Calculated properties

compound  symmetry  case  theory  remark  result  observed
tetragonal Cu₂Zr₂Si₃  P4/nmm  (111) surface plane  r2SCAN  -  surface energy per unit area 1.92 J m⁻²  -
tetragonal TiCu₄S₄  I-42m  -  r2SCAN  -  E_form of the lowest-energy stoichiometric antisite pair 2.06 eV  -
cubic Pb₆SiO₈  F-43m  -  r2SCAN  -  heat of formation -1.60 eV atom⁻¹  -
rhombohedral GaPdBa₂  R3m  -  r²SCAN+rVV10  -  ρ_calc 4.92 g/cm³; formation energy with respect to competing phases 7 meV per atom; cohesive energy E_c 3.52 eV atom⁻¹; electronic DOS g(E_F) 0.73 per eV per atom  -
Sc2Cu2In  P4/mbm  -  r2SCAN  -  net magnetic moment μ 0.00 μ_B/atom  -
orthorhombic Pt₃La₂Si  Pmm2  -  r2SCAN  -  G-modulus 25 GPa; Young's modulus 69 GPa  -
orthorhombic GaZn₃AgS₅  C222₁  -  r2SCAN  -  net magnetic moment μ 0.00 μ_B/atom  -
LaAl4  I4/mmm  (101) surface  r²SCAN+rVV10  -  E_vac − E_F 3.27 eV  -
rhombohedral Al₃Tb  R-3m  -  r2SCAN  -  ρ_calc 5.13 g/cm³; formation energy with respect to competing phases 8 meV per atom; electronic DOS g(E_F) 0.31 per eV per atom  Al3Tb (hexagonal): density = 5.124 g/cm³ (X-ray density)
tetragonal Ir₁₆Hf₁₅MgLa₈  P-4m2  -  r2SCAN  -  ρ_calc 12.80 g/cm³; formation energy with respect to competing phases 12 meV per atom; cohesive energy E_c 6.94 eV atom⁻¹; electronic DOS g(E_F) 0.83 per eV per atom  -
monoclinic Ni₅Co₂  C2/c  (51-1) surface plane  r2SCAN  -  E_vac − E_F 4.78 eV  -
zircon-type VPrO₄  -  -  r2SCAN  -  G-modulus 40 GPa; Young's modulus 109 GPa  -
YMoN2  Pnma  (104) surface  r2SCAN  -  surface energy per unit area 1.97 J m⁻²  -
monoclinic Ag(C₄H₆N₂S)(NO₃)  P2₁  -  r²SCAN+rVV10  -  ρ_calc 2.45 g/cm³; formation energy with respect to competing phases 408 meV per atom; cohesive energy E_c 4.29 eV atom⁻¹  -
tetragonal In₄Pd₁₅Tm  P4/mmm  -  r2SCAN  -  ρ_calc 11.43 g/cm³; formation energy with respect to competing phases 24 meV per atom; electronic DOS g(E_F) 0.71 per eV per atom  -
monoclinic Mg₂Na₃SbS₆  C2/m  -  r2SCAN  -  volume per atom 20.1 Å3/atom  -
orthorhombic VHf₄Sr₂₃O₃₂  Cmmm  -  r²SCAN0  the magnetic order is undecided  max. atomic moment 2.44 μB; saturation magnetization 0.03 T  -
rhombohedral Zn₃RuEr₂  R-3m  -  r2SCAN  -  heat of formation -0.46 eV atom⁻¹  -
trigonal HfMgCl₆  P-31c  -  HSE06  -  calculated smallest direct gap 5.49 eV  -
orthorhombic Mg₂Si₅N₈  Pmn2₁  -  HSE06  -  calculated smallest direct gap 3.11 eV  -
monoclinic Pt₇Rh₁₆Sc  Cm  (201) surface plane  r2SCAN  -  surface energy per unit area 2.43 J m⁻²  -
orthorhombic Co₁₁TiSm  Imm2  (112) surface plane  r2SCAN  -  surface energy per unit area 2.29 J m⁻²  -
CdIn4P4S  R3m  (11-20) surface  r2SCAN  -  IP 5.48 eV  -
Tl2Ag2GeTe4  Fmm2  neutral Ag vacancy  r²SCAN+rVV10  -  total magnetic moment difference (cell with one vacancy minus perfect cell) 0.00 μB  -